First-principles data

Task: estimate the r2SCAN+rVV10 with HSE06 band edges result for Fd-3m La2Hf2O7(110) on Fd-3m La2Zr2O7(110).
Answer: valence offset (film less substrate) 0.102 eV and conduction offset (film less substrate) 0.459 eV